Calculated properties

- Zn2CuP2O8 in #2, Ga on the Zn site, 1 of 4 replaced: r2SCAN meta-GGA net spin magnetisation per cell 1 Bohr magnetons, largest atomic spin magnetic moment 0.426 Bohr magnetons
- SrO2 (100) in #71, film thickness 10.5 Å: DFT (PBEsol) surface formation energy 0.84 J/m2
- CaIrO3 in Cmcm, Sb substituting for Ir, 1 in 6: DFT (PBEsol) substitution energy E_sub -2.06 eV
- InCdRbI5Br in #1: DFT (PBEsol) static dielectric constant κ 8.5
- Sc5InSb2Te4 in P1: r2SCAN meta-GGA In–neighbour distance averaged over the 6 closest atoms 3.100 angstrom
- Sn5Te6 in C2/m, (110) surface, 6.2 Å film: DFT (PBEsol) DOS within ~0.2 eV of E_F 0.488 states/eV per atom
- Ta2NbNi3Al6 in Cm, neutral Nb-on-Al antisite (site 3 of 6), 36-atom cell: HISS DOS within ~0.4 eV of E_F 0.437 states/eV per atom
- Ca4Pt3 in R-3m: r2SCAN+SOC DOS within ~0.2 eV of E_F 0.324 states/eV per atom
- half-Heusler BiPdYb (110), film thickness 9.4 Å: HSE06 hybrid DFT (remark: doubtful: it includes the strain energy of another functional's geometry) surface formation energy 0.73 J/m2
- Zn4HgSeTe4 (010) in #8, film thickness 4.3 Å: DFT (PBEsol) surface formation energy 0.24 J/m2
- GaPt2Ti2Sb in #122: PET-OMat-S+D3(BJ) (machine-learned potential) C44 69.56 GPa, Poisson's ratio ν_H in the Hill approximation 0.331, speed of sound (longitudinal, polycrystalline) 4.688 km s⁻¹, v_t (polycrystal) 2.357 km s⁻¹, elastic Debye temperature θ_D 297.9 K
- Sr7H12Br2 in #174, neutral Br vacancy (15-fold site), 63-atom supercell, elemental reference states: DFT-LDA (remark: doubtful: it includes the strain energy of another functional's geometry) formation enthalpy 4.50 eV
- LaPbSbO6 in P312, (11-20) surface, 8.2 Å film: WC E_vac − E_VBM 6.79 eV
- WMoS2Te2 in P21/m, P substituting for S (next to 3 W), 1 in 8: optPBE-vdW DOS within ~0.4 eV of E_F 0.388 states/eV per atom
- Pd20Te7 in #148, S on the Te site (12-fold site), 1 of 14 replaced: DFT (PBEsol) DOS within ~0.4 eV of E_F 0.454 states/eV per atom
- SnTa2HfSe8 in #10, nanosheet, thickness 1 layer: rVV10 workfunction 5.42 eV
- L12 SnPd3, Ga on the Pd site, 1 of 24 replaced: DFT (PBEsol) substitution energy E_sub 0.03 eV
- Au4GeSb3 in Pm-3m: HISS DOS within ~0.4 eV of E_F 0.361 states/eV per atom
- RuNiLaGe2 (100) in #119, film thickness 8.1 Å: r2SCAN meta-GGA ⟨d_NN⟩ 2.485 angstrom, slab thickness between the outermost nuclei 6.556 angstrom, min. internuclear distance 2.272 angstrom
- CoC4N2H4Cl2, Si substituting for C in a sheet, 1 in 8: DFT (PBEsol) (remark: doubtful: the cell isn't fully relaxed) electron affinity (EA) 4.14 eV
- ZrHfCGe in #187, neutral Zr vacancy, 32-atom supercell, elemental reference states: HSE06 hybrid DFT (remark: doubtful: it includes the strain energy of another functional's geometry) formation enthalpy 4.84 eV
- Cu6AuPt in #123, Mn on the Pt site, 1 of 4 replaced: r2SCAN+rVV10 DOS within ~0.4 eV of E_F 0.285 states/eV per atom, spin polarisation in the vicinity of the Fermi level -14.94 %, net spin magnetisation per cell 4.355 Bohr magnetons, largest atomic spin magnetic moment 4.059 Bohr magnetons
- Mo3TaSe8 in #187, Br on the Se site (site 4 of 4), 1 of 24 replaced: r2SCAN+rVV10 (remark: doubtful: it includes the strain energy of another functional's geometry) substitution energy E_sub 0.97 eV
- CuAgSr2O4 in #123: r2SCAN meta-GGA G_H 60.40 GPa, aggregate Young's modulus Y (VRH) 153.6 GPa, C11 277.4 GPa, C12 101.1 GPa, C13 38.58 GPa, C33 157.4 GPa
- AlNi2Mg (110) in #123, film thickness 6.1 Å: DFT (PBEsol) surface formation energy 1.62 J/m2
- Ga2InN2As (11-20) in #156, film thickness 7.1 Å: DFT (PBEsol) E_vac − E_VBM 5.01 eV
- WNb3S8 in #166: GFN1-xTB (tight binding) (remark: doubtful: it includes the strain energy of another functional's geometry) mixing energy relative to NbS2 and WS2 in the R-3m structure -32.13 meV per atom
- Cu3IrMg2 in #166, neutral Ir-on-Mg antisite defect, 24-atom supercell, elemental reference states: BLYP (remark: doubtful: it includes the strain energy of another functional's geometry) formation enthalpy 1.31 eV
- TiNbZrGe2 in #65: WC (remark: doubtful: it includes the strain energy of another functional's geometry) formation energy -0.71 eV/atom
- V2RhPd2 in I4/mmm, (110) surface, 7.6 Å film: r2SCAN meta-GGA workfunction 4.57 eV
- CoRuVSi3 in #160, neutral Ru-on-Co antisite defect, 24-atom supercell, elemental reference states: HSE06 hybrid DFT (remark: doubtful: it includes the strain energy of another functional's geometry) formation enthalpy -0.25 eV
- IrRu4 (10-11) in #166, film thickness 9.2 Å: r2SCAN+SOC (remark: doubtful: it includes the strain energy of another functional's geometry) surface formation energy 3.18 J/m2